First-principles data

- bare Al(111), ordered monolayer of the phosphonic acid C12H27O3P (R-PO(OH)2 → RPO3H* + ½ H2, R = dodecyl): r2SCAN+rVV10 on rev-vdW-DF2 geometries (remark: this kind of calculation missed its lab check) optimal packing density among 3.63, 4.15 and 4.84 (lowest energy per molecule) 3.63 molecules/nm²
- bare rutile TiO2(110), ordered monolayer of the thiol C11H24S (R-SH → RS* + H*, R = undecyl, H* on a surface anion): BEEF-vdW on rev-vdW-DF2 geometries (remark: this kind of calculation missed its lab check; sensitive to the slab's thickness; at one density or more, not every molecule is bonded to the surface; at one density or more, protons moved, so the layer isn't quite the equation's product) optimal packing density among 2.61, 3.49 and 5.23 (lowest energy per molecule) 2.61 molecules/nm²
- unmodified RuAl (110) surface, ordered monolayer of the phosphonic acid C11H26NO3P (R-PO(OH)2 → RPO3H* + ½ H2, R = 11-aminoundecyl): r2SCAN+rVV10 on rev-vdW-DF2 geometries (remark: this kind of calculation missed its lab check; r2SCAN+rVV10's magnetism here may be an artefact) surface density that minimises the energy per molecule, of the two values 3.19 and 3.99 3.19 molecules/nm²
- adsorbate-free α-Al2O3(1-102), ordered monolayer of the alcohol C10H5F17O (R-OH → RO* + H*, R = 1H,1H,2H,2H-perfluorodecyl, H* on a surface anion): optB88-vdW on rev-vdW-DF2 geometries (remark: this kind of calculation missed its lab check) optimal packing density among 2.05, 2.74 and 3.08 (lowest energy per molecule) 2.05 molecules/nm²
- bare Rh(111) substrate, ordered monolayer of the carboxylic acid C3H6O2 (R-COOH → RCOO* + ½ H2, R = ethyl): optB88-vdW on rev-vdW-DF2 geometries (remark: this kind of calculation missed its lab check) optimal packing density among 4.02, 4.6 and 5.36 (lowest energy per molecule) 4.60 molecules/nm²
- hydroxylated rutile SnO2(110), with 4.7 terminal OH and 4.7 bridging OH per nm², ordered monolayer of the silanetriol C4H12O3Si (O-H* + R-Si(OH)3 → O-Si(OH)2R* + H2O, R = butyl): r2SCAN+rVV10 on rev-vdW-DF2 geometries (remark: this kind of calculation missed its lab check; sensitive to the slab's thickness; the silanes aren't cross-linked; at one density or more, includes a rearrangement of the surface) surface density that minimises the energy per molecule, of the two values 3.11 and 4.66 3.11 molecules/nm²
- bare tetragonal SrTiO3(001), TiO2-ended, ordered monolayer of the amine C4H11N (R-NH2 → RNH2*, R = butyl): r2SCAN+rVV10 on rev-vdW-DF2 geometries (remark: this kind of calculation missed its lab check) surface density that minimises the energy per molecule, of the two values 3.3 and 4.95 3.30 molecules/nm²
- bare hex-La2O3(0001), ordered monolayer of the amine C12H27N (R-NH2 → RNH2*, R = dodecyl): rev-vdW-DF2 (remark: this kind of calculation missed its lab check) optimal packing density among 2.99, 3.74 and 4.99 (lowest energy per molecule) 3.74 molecules/nm²
- bare NiAl(110), ordered monolayer of the amine C8H19N (R-NH2 → RNH2*, R = octyl): BEEF-vdW on rev-vdW-DF2 geometries (remark: this kind of calculation missed its lab check) surface density that minimises the energy per molecule, of the two values 3.46 and 4.33 4.33 molecules/nm²